DFT results

1. PbSnS2 in Pmc21, (110) surface, 8.9 Å film: PBE electron affinity 3.50 eV